Computed values

Task: estimate the LDA result for ordered Cd₀.₅Hg₀.₅Se in Cm, monoclinic (remark: doubtful: it includes the strain energy of another functional's geometry).
Answer: E_mix (ref. CdSe and HgSe, both P63mc) 2.930 meV per atom